rSCAN gives the (100) facet of Pb3Sn2Se2Te3 [C2/m] (12.8 Å film) a valence band maximum below the vacuum level of 4.4 eV.

v2-sregTM gives the (001) facet of Au3Ag7 [C2/m] (14.3 Å film) (remark: doubtful) an electronic density of states near the Fermi level (within about 0.2 eV) of 0.313 states/eV per atom.

HSE gives a neutral lithium antisite on the selenium site (Li_Se) (3-fold site) in Cs2Li2ThSe4 [C2/m] (27-atom cell, from the pure elements) (remark: doubtful: it includes the strain energy of another functional's geometry) an energy of formation of 5.6 eV.

GGA-PBEsol predicts that lead replacing zirconium (Pb_Zr) in tetragonal zirconium oxide (1 in 8) has a calculated widest band gap in the vicinity of the Fermi level of 2.649 eV and a calculated HOMO-LUMO energy gap ΔEHL of 2.649 eV. In the lab, undoped ZrO2 (tetragonal, P42/nmc) shows a band gap of 5.8 eV.

vdW-DF-C09 predicts that Zr2PdGe2 [C2/m] has an electronic density of states near the Fermi level (within about 0.4 eV) of 0.490 states/eV per atom.

optB86b-vdW predicts that the (110) facet of TiIr2In [P4/mmm] (10.5 Å film) has a work function Φ of 4.7 eV.

HSE03 gives nickel replacing germanium (Ni_Ge) in double perovskite MgLa2GeO6 (1 in 4) a calculated HOMO-LUMO energy gap ΔEHL of 3.059 eV.

PET-OMat-S (machine-learned potential) predicts that a neutral C interstitial in V3C [Pmmn] (32-atom cell, C-rich) has an energy of formation of -0.4 eV.